First-principles data

We ran r2SCAN meta-GGA on NiAs-type SnCu [P63/mmc] (+2.4% biaxial strain in the (0001) plane) and found that its (ρλ)_ab is 8.781 10⁻¹⁶ Ω m², its product of resistivity and electron mean free path along the c direction is 10.20 10⁻¹⁶ Ω m², its energy difference ΔE with respect to the unstrained lattice is 12.19 meV/atom and its average in-plane normal stress (+ tensile, − compressive) is 4.295 GPa.